formula, system, functional, remark, result
N on O's site in amorphous In-Ga oxide (In:Ga = 1:5), "at an O site originally bonded to Ga at 1.84 Å, Ga at 1.85 Å, Ga at 2.14 Å", HSE06 (relaxed in HSE06), "a learned potential made the glass; not checked against measurements, and a related check on crystals missed; one site in one model", effective correlation energy U 0.38 eV
"O vacancy close to the SiO2/Si0.25Ge0.75(001) interface, with unstrained Si0.25Ge0.75", "1.6 Å into the amorphous SiO2 from interface 2, at a site bonded to 2 Si", TASK, one site in one model; the same calculation in HSE06 missed its lab check, U_eff = E(q+1) + E(q−1) − 2E(q) at q = +1 -2.46 eV
oxygen interstitial in a-InGaZnO4, "at a site where it rests at charge 0 as a peroxide ion, with O bonded to Ga at 1.88 Å, Zn at 2.07 Å, and O bonded to Zn at 2.00 Å, Zn at 2.22 Å", DFT-r2SCAN, "a learned potential made the glass; not checked against measurements, and a related check on crystals missed; a single hole may be bound too weakly; one site in one model; includes a lasting rearrangement of the glass; a lower form of another sort isn't counted", effective correlation energy U -0.26 eV
a Si vacancy near the interface of HfO2/SiO2 on Si0.75Ge0.25(001) strained to Si, "1.6 Å into the Si0.75Ge0.25 from interface 4, the lower (001) face of Si0.75Ge0.25 against SiO2, at a site bonded to 4 Si", DFT-r2SCAN, one site in one model; the defect moves or rebonds away from this site; includes a wider rearrangement of the stack; not converged with the cell's size; the same calculation in HSE06 missed its lab check, U_eff = E(q+1) + E(q−1) − 2E(q) at q = +1 0.57 eV; U_eff = E(q+1) + E(q−1) − 2E(q) at q = 0 0.90 eV